Relaxed structures from a DFT study of interstitial Si near the interface of HfO2/SiO2 on Si(001)

They can include metastable forms and reference structures, such as a clean host or a free molecule. Learned potentials proposed many of the starting structures, and made any amorphous part.

A periodic cell (H8Hf66O260Si245, charge +2), relaxed in HSE06:
579
Lattice="10.8885 10.8885 0 -10.8885 10.8885 0 1.0762 -0.3654 37.9438" pbc="T T T"
O -8.032 13.61 0.131
O 2.863 13.619 0.134
O -2.559 8.113 0.173
Si -1.423 9.273 0.245
O -2.563 18.994 0.195
Si -6.856 14.733 0.285
Si 4.034 14.746 0.3
Si -1.428 20.154 0.281
Si 1.597 1.73 0.422
Si 2.007 7.057 0.369
Si -6.781 9.393 0.429
Si 4.109 9.386 0.42
Si 1.61 12.615 0.414
Si 2.008 17.952 0.401
Si -3.679 6.98 0.486
Si -3.685 17.86 0.495
Si -1.706 3.576 0.621
Si -3.385 12.682 0.578
Si 7.514 12.691 0.592
Si -1.712 14.458 0.613
Si 0.246 8.156 1.534
Si -8.059 10.945 1.622
Si 2.837 10.942 1.617
Si 0.242 19.042 1.561
Si 3.027 5.461 1.708
Si -5.247 8.195 1.741
Si 5.637 8.193 1.743
Si -2.403 10.902 1.707
Si 8.48 10.904 1.725
Si -5.217 13.668 1.659
Si 5.674 13.672 1.665
Si 3.029 16.352 1.73
Si -2.575 5.393 1.793
Si 0.109 13.65 1.842
Si -2.576 16.273 1.796
Si 0.106 2.765 1.856
Si -1.098 6.8 2.986
Si -9.358 9.54 3.003
Si 1.53 9.537 2.99
Si -3.85 9.571 3.042
Si 7.032 9.569 3.049
Si -6.617 12.268 2.978
Si 4.274 12.267 2.978
Si -1.103 17.68 2.997
Si 1.563 4.161 3.063
Si -6.537 6.804 3.126
Si 4.342 6.799 3.118
Si 1.559 15.044 3.067
Si -1.1 1.294 3.192
Si -3.959 4.115 3.154
Si -1.099 12.181 3.179
Si -3.963 14.997 3.152
Si -2.536 2.712 4.43
Si 0.215 5.494 4.43
Si -7.972 8.193 4.381
Si -2.478 8.166 4.363
Si 2.913 8.192 4.375
Si -5.255 10.917 4.376
Si 5.631 10.917 4.382
Si -7.959 13.631 4.372
Si -2.536 13.596 4.423
Si 2.93 13.628 4.374
Si 0.213 16.376 4.436
Si -2.483 19.053 4.368
Si -5.239 5.469 4.534
Si -10.629 10.84 4.496
Si 0.259 10.838 4.486
Si -5.245 16.356 4.529
Si -1.152 4.096 5.763
Si 4.253 4.083 5.795
Si -3.825 6.838 5.797
Si 1.57 6.848 5.769
Si 7.056 6.835 5.797
Si -6.599 9.547 5.753
Si -1.148 9.499 5.785
Si 4.285 9.544 5.752
Si -9.279 12.265 5.782
Si -3.903 12.254 5.767
Si 1.608 12.26 5.78
Si 6.985 12.255 5.771
Si -1.156 14.979 5.763
Si 4.255 14.97 5.795
Si 1.571 17.735 5.771
Si -1.151 20.387 5.789
Si 0.216 2.734 7.122
Si 2.912 5.475 7.124
Si -5.223 8.194 7.127
Si 5.662 8.193 7.128
Si -2.523 10.888 7.099
Si 8.365 10.889 7.104
Si -5.249 13.618 7.127
Si 0.214 13.618 7.12
Si 5.64 13.617 7.132
Si 2.914 16.363 7.124
Si -2.491 5.451 7.155
Si 0.21 8.16 7.154
Si -7.933 10.91 7.151
Si 2.954 10.906 7.152
Si -2.495 16.337 7.154
Si 0.209 19.049 7.155
Si -1.169 1.366 8.462
Si -3.887 4.085 8.485
Si 1.564 4.119 8.479
Si -6.592 6.815 8.477
Si -1.141 6.81 8.527
Si 4.295 6.811 8.479
Si -9.314 9.533 8.485
Si 1.575 9.528 8.488
Si 7.03 9.549 8.489
Si -3.859 9.551 8.488
Si -6.569 12.269 8.514
Si -1.171 12.25 8.459
Si 4.318 12.265 8.516
Si -3.891 14.972 8.483
Si 1.564 15.005 8.474
Si -1.143 17.697 8.524
Si 2.959 2.79 9.823
Si 5.649 5.449 9.848
Si -5.239 5.452 9.846
Si -7.933 8.187 9.845
Si 2.956 8.18 9.85
Si 0.17 10.868 9.811
Si 11.061 10.873 9.814
Si -2.544 13.594 9.833
Si 8.352 13.6 9.84
Si 2.955 13.675 9.822
Si 0.217 5.448 9.876
Si -2.521 8.183 9.865
Si 8.368 8.18 9.866
Si -5.193 10.909 9.86
Si 5.697 10.907 9.863
Si 0.217 16.334 9.868
Si 1.569 1.382 11.055
Si 1.567 12.263 11.052
Si -1.2 4.092 11.178
Si -3.905 6.827 11.203
Si 1.592 6.823 11.213
Si 6.988 6.819 11.206
Si -6.533 9.534 11.193
Si -1.179 9.541 11.249
Si 4.364 9.522 11.195
Si 9.711 9.541 11.249
Si -1.201 14.972 11.162
Si 1.589 17.716 11.202
Si 4.317 4.112 11.259
Si -3.86 12.245 11.271
Si 7.033 12.248 11.27
Si 4.315 15.002 11.253
Si 0.183 2.663 12.407
Si -7.92 10.978 12.393
Si 2.973 10.969 12.383
Si 0.166 13.538 12.395
Si -2.548 5.479 12.547
Si -2.539 16.352 12.541
Si 2.974 5.522 12.606
Si -5.212 8.176 12.633
Si 0.223 8.179 12.566
Si 5.687 8.167 12.643
Si -5.212 13.618 12.636
Si 5.681 13.626 12.63
Si 2.969 16.416 12.592
Si 0.225 19.067 12.566
Si -2.557 10.847 12.681
Si 8.338 10.852 12.68
Si 1.531 4.05 13.693
Si -9.222 9.612 13.738
Si 1.68 9.602 13.734
Si 1.517 14.935 13.655
Si -1.162 6.828 13.915
Si -6.61 12.213 13.916
Si -1.099 12.211 13.9
Si 4.289 12.206 13.898
Si 9.797 12.222 13.894
Si -1.154 17.7 13.906
Si -3.878 4.141 13.986
Si -3.856 15.005 13.981
Si -6.644 6.924 14.064
Si 4.264 6.903 14.079
Si -3.885 9.483 14.14
Si 7.02 9.48 14.142
Si 0.043 5.192 15.044
Si 2.617 13.416 14.997
Si 0.043 16.056 15.038
Si 0.56 0.201 15.148
Si 2.618 2.528 15.054
Si -2.158 2.992 15.124
Si 0.572 11.086 15.131
Si -7.607 8.802 15.22
Si 3.301 8.793 15.211
Si -5.785 10.417 15.218
Si 5.115 10.416 15.21
Si -2.161 13.852 15.159
Si 5.892 5.726 15.311
Si -5.03 5.76 15.313
Si 8.251 7.832 15.449
Si -2.656 7.848 15.455
O 1.566 1.404 15.602
O -1.052 4.098 15.647
O 1.571 12.299 15.578
O -1.047 14.963 15.652
O -3.83 6.766 15.772
O 7.067 6.762 15.765
H 0.81 5.814 16.147
H 0.831 16.674 16.127
O 3.037 14.277 16.322
O 3.041 3.35 16.396
O 8.158 13.106 16.445
O 0.319 10.276 16.548
O -2.737 13.082 16.485
H -5.504 10.843 16.62
H 5.383 10.848 16.613
O 0.301 21.159 16.553
O 5.267 5.252 16.739
O -8.375 8.726 16.706
O 2.534 8.726 16.706
O 5.172 16.245 16.742
O -1.958 18.946 16.945
O -1.989 8.098 16.955
Si 1.274 9.373 17.504
Si 1.277 20.291 17.529
Si 2.585 3.404 17.94
Si 2.572 14.289 17.857
O -0.882 5.926 18.036
Si -2.984 13.52 18.015
Si 7.888 13.574 17.956
O 6.477 14.363 17.967
O -0.784 16.793 18.029
O 1.073 4.021 18.087
O -4.458 14.198 18.072
O 1.072 14.878 18.07
Si 5.322 15.472 18.134
Si -1.096 7.522 18.182
O 0.355 8.228 18.17
Si -5.527 15.409 18.157
Si -1.06 18.376 18.171
O 0.354 19.148 18.206
O 2.605 12.763 18.397
O -1.679 14.388 18.448
O -1.66 3.464 18.465
O 3.834 4.201 18.635
Si -0.397 4.494 18.637
O -8.241 12.809 18.553
O 3.822 15.023 18.607
O -9.005 10.309 18.729
O 1.851 10.27 18.745
Si -0.384 15.354 18.654
O 7.573 12.284 18.853
O -3.114 12.252 18.985
O 6.025 5.443 19.324
O -5.004 5.486 19.356
Si 1.957 11.722 19.407
Si -8.846 11.7 19.533
O -1.809 7.837 19.643
O -1.828 18.568 19.623
O 6.777 10.006 19.933
O 0.553 12.319 19.936
O 0.59 1.396 19.995
O -4.074 10.061 20.047
O -0.213 4.691 20.225
Si 7.638 11.375 20.16
Si -3.187 11.406 20.34
O -0.192 15.471 20.252
O 9.215 11.12 20.422
O 3.004 11.668 20.719
Si 4.624 12.286 20.708
O -1.619 11.126 20.756
Si -4.575 5.162 20.877
O -7.957 11.514 20.867
Si -4.49 15.943 20.851
Si -0.496 1.068 21.112
O -3.14 4.503 21.179
Si -1.708 8.019 21.244
Hf 6.149 8.628 21.18
Si -0.31 11.921 21.249
O -3.052 15.319 21.214
Si -1.591 18.751 21.211
Hf -4.917 8.811 21.294
O 6.359 6.536 21.544
O -4.568 6.664 21.513
O 7.165 12.098 21.532
O -5.645 14.959 21.458
O 3.302 5.788 21.647
O -3.79 12.134 21.643
O 5.202 15.023 21.557
O -0.516 19.808 21.6
Hf -1.213 4.486 21.834
O -0.604 8.979 21.797
O 3.212 16.635 21.783
O -6.775 8.245 21.887
O 4.256 8.263 21.904
Hf -1.135 15.236 21.901
O -0.944 2.41 21.999
O -1.609 6.582 22.035
O 7.933 8.368 22.011
O 1.648 7.796 22.084
O -3.075 8.548 22.057
O -1.479 17.354 22.08
O 2.763 3.193 22.184
Si 3.857 4.366 22.198
O 0.787 11.118 22.176
O -0.733 13.196 22.189
O 1.524 18.585 22.197
Si 3.081 7.218 22.34
O 10.998 11.175 22.393
O 4.676 12.172 22.386
O 2.779 14.048 22.417
Si 3.836 15.27 22.366
Si 2.99 18.101 22.407
O -5.509 10.293 22.541
O 5.924 9.927 22.637
Hf -7.843 11.963 22.775
Hf 2.672 11.888 23.012
Hf 0.651 20.125 23.149
O 0.349 4.863 23.164
Hf 0.741 9.22 23.16
O 0.373 15.723 23.237
Hf -3.33 6.712 23.318
O -8.35 9.987 23.268
Hf -3.257 17.433 23.313
Hf 6.527 11.776 23.374
O 2.718 9.904 23.455
Hf -4.378 11.788 23.497
O -6.081 12.839 23.563
O 1.5 1.856 23.746
O -4.5 5.152 23.82
O -4.462 15.859 23.805
O 3.799 4.606 23.851
O -2.083 4.888 23.94
Hf -0.527 1.548 24.026
O 3.404 7.208 24.013
O -5.016 7.719 24.046
Hf 4.63 9.092 24.022
O 1.275 12.877 23.983
O 3.825 15.52 24.008
O -2.063 15.734 24.008
Hf -6.504 9.266 24.105
O -2.583 12.96 24.05
O 3.33 18.161 24.08
Hf 1.794 3.86 24.175
O 5.963 7.553 24.16
O 8.274 12.775 24.173
Hf 1.79 14.819 24.329
Hf -0.646 12.604 24.537
O 0.584 7.805 24.64
O 5.834 13.236 24.584
O -0.274 10.627 24.691
O 0.517 18.734 24.69
Hf -0.479 6.028 24.78
O -2.137 7.447 24.788
O 10.565 10.597 24.76
Hf -0.5 16.9 24.82
O -2.171 18.274 24.814
O -4.777 10.223 24.867
Hf 7.38 14.583 24.903
Hf 5.033 5.876 25.003
O 6.081 10.452 25.02
O 3.525 11.801 25.001
Hf 5.024 16.97 25.05
O -7.282 11.255 25.069
Hf -3.494 14.535 25.067
O 0.052 3.138 25.269
O 1.394 5.532 25.469
O -4.402 12.592 25.537
O 0.014 14.27 25.531
O 1.377 16.48 25.533
Hf -6.433 13.066 25.708
O 2.648 3.031 25.901
O 3.753 8.95 25.904
Hf 2.202 7.385 25.965
O -7.218 8.839 26.035
O -5.404 14.89 25.961
O 5.586 15.168 26.037
Hf 2.111 18.3 26.026
Hf 4.472 13.411 26.111
O 2.633 14.078 26.092
O 6.726 6.132 26.333
O -4.19 6.385 26.351
O -2.418 9.821 26.376
O 3.779 6.133 26.524
O 8.49 9.701 26.579
O 3.72 17.027 26.574
O -1.073 6.06 26.681
O 1.322 9.197 26.746
Hf 2.939 10.621 26.724
Hf -4.184 10.663 26.734
O -1.15 12.315 26.737
O -1.131 16.86 26.7
O -2.996 3.688 26.832
Hf 8.27 7.505 26.818
Hf -2.613 7.669 26.763
Hf -0.467 10.303 26.761
Hf 10.411 10.415 26.798
O 1.312 11.753 26.823
O 1.38 0.789 26.855
Hf 6.635 10.429 26.92
Hf -7.949 10.5 26.941
O 1.194 20.038 26.896
O 9.88 12.348 26.979
O -2.963 14.604 26.956
Hf 0.895 2.718 27.151
O 4.72 11.701 27.29
O -6.255 11.771 27.349
Hf 0.94 13.692 27.335
O 6.433 8.589 27.573
O -4.422 8.843 27.578
O -0.881 8.292 27.761
Hf -4.394 4.932 27.864
O 1.958 6.999 28.029
O 7.232 11.99 28.045
Hf -4.419 15.757 27.962
O 1.91 17.902 28.124
O -0.997 18.809 28.094
O -0.577 3.889 28.188
O -3.685 11.978 28.201
O 4.953 14.244 28.165
O 2.177 3.824 28.31
Hf -2.084 13.296 28.322
Hf 8.811 13.366 28.317
O -0.587 14.757 28.288
O 2.235 14.809 28.44
Hf 3.317 5.494 28.479
O -2.855 6.222 28.528
O -6.03 14.534 28.513
Hf 3.283 16.534 28.554
O -2.931 17.033 28.618
O 2.729 9.847 28.736
Hf -0.964 5.8 28.754
O -0.258 10.478 28.827
Hf -1.002 16.718 28.844
O -5.674 6.339 28.867
O 5.179 6.326 28.901
Hf 0.845 8.602 28.885
O -8.208 9.757 28.895
O 10.534 10.361 28.878
Hf 0.73 19.432 29.016
Hf -5.337 12.739 29.241
Hf 5.638 12.667 29.237
O 0.885 1.896 29.364
Hf -5.137 8.342 29.409
O 0.981 12.822 29.358
O -3.592 14.304 29.406
O 7.253 14.352 29.374
Hf 5.745 8.23 29.451
O 5.407 10.428 29.542
O -5.53 10.478 29.662
O -7.206 12.391 29.904
O 3.759 12.39 29.893
O 0.083 7.049 29.967
O 0.161 17.81 30.144
Hf 2.331 2.994 30.196
O -1.603 12.762 30.224
O 9.193 12.756 30.218
Hf 2.419 13.895 30.282
O 2.816 5.153 30.35
O -3.517 8.248 30.366
O 7.374 8.221 30.406
Hf 3.54 10.356 30.438
O 3.033 16 30.449
Hf -7.332 10.364 30.538
Hf 0.018 11.436 30.573
Hf 10.85 11.401 30.591
O -1.331 4.651 30.722
O 4.336 8.486 30.845
O 0.979 9.405 30.805
O -1.359 15.56 30.802
O -6.524 8.466 30.874
O 0.823 20.266 30.906
O 5.837 13.415 31.233
O -5.039 13.361 31.253
Hf -2.961 14.138 31.399
Hf 7.917 14.149 31.385
O 1.908 0.846 31.606
O 1.975 11.791 31.584
O 1.061 3.688 31.68
O 1.074 14.626 31.654
Si -3.164 8.422 31.934
O 3.528 3.432 32.011
Si -0.304 4.512 31.959
Si 7.707 8.425 31.973
Si -0.302 15.405 32.008
O -3.823 4.945 32.059
O -1.698 7.864 32.15
Hf 0.289 7.919 32.105
O 3.504 14.26 32.135
O -3.848 15.812 32.074
O 2.393 7.246 32.249
O -0.988 10.974 32.248
O -1.729 18.741 32.23
Hf 0.261 18.763 32.192
O -3.406 9.963 32.323
O 7.459 9.974 32.328
O 9.855 11.045 32.287
O 2.392 18.118 32.287
Hf 2.527 5.216 32.455
O 0.356 5.862 32.523
Si -6.077 13.499 32.511
Si 4.853 13.491 32.548
Hf 2.535 16.099 32.514
O 3.205 9.864 32.646
O -3.034 12.597 32.603
O 7.785 12.623 32.614
O -4.371 7.601 32.741
O -7.692 9.852 32.692
O 0.355 16.714 32.663
O 6.481 7.606 32.758
O 4.713 5.975 32.934
Si -2.45 11.139 32.924
Si 8.388 11.17 32.941
O -6.683 12.031 32.868
O 4.297 12.003 32.894
Hf -6.834 7.972 32.987
Hf 4.042 7.986 32.978
Si -8.181 11.372 32.999
Si 2.776 11.39 32.976
O 4.735 16.863 32.961
O -1.125 3.63 33.071
Si 6.365 5.946 33.098
Si -4.503 5.953 33.092
O -1.094 14.472 33.096
O -5.477 14.204 33.845
O 0.287 8.725 33.897
O 5.46 14.213 33.868
O 0.28 19.635 33.954
O 1.895 0.78 34.319
O 1.942 11.692 34.286
O 2.412 5.238 34.403
O -3.69 5.846 34.493
O -2.6 10.973 34.541
O 2.461 16.117 34.455
O -3.698 16.741 34.496
O 8.241 10.986 34.553
Si -0.903 3.455 34.742
O 3.402 7.641 34.804
Si -0.893 14.327 34.764
O 3.421 18.531 34.828
O 0.618 2.891 35.075
O 0.633 13.772 35.09
O -1.639 7.478 35.212
O 8.786 13.414 35.242
O -1.631 18.354 35.248
O 3.476 2.525 35.318
O -1.25 4.929 35.283
Si -0.151 8.159 35.345
O -2.093 13.398 35.263
O 3.495 13.434 35.323
O -1.262 15.803 35.289
Si 2.425 6.478 35.44
Si 1.971 12.84 35.448
Si -5.785 13.671 35.379
Si 5.117 13.698 35.402
Si -0.146 19.042 35.39
Si 1.945 1.951 35.456
Si -2.403 6.075 35.474
O -4.685 12.455 35.486
O 6.201 12.475 35.54
Si -2.409 16.954 35.485
Si 2.449 17.373 35.473
Si -3.073 12.135 35.566
Si 7.811 12.155 35.584
O 0.923 7.01 35.699
O 0.938 17.894 35.719
O -0.096 9.233 36.585
O -5.455 14.671 36.618
O 5.435 14.705 36.638
O -0.091 20.115 36.627
O 1.862 1.261 36.912
O 2.853 5.918 36.894
O 1.892 12.131 36.896
O 2.859 16.808 36.93
O -3.028 6.015 36.964
O -3.037 16.893 36.974
O -2.751 11.683 37.066
O 8.169 11.7 37.072
H -0.165 3.618 37.223
H -5.066 9.598 37.156
H 5.831 9.593 37.152
H -0.172 14.512 37.219
O -6.792 7.898 37.902
O 4.102 7.891 37.879
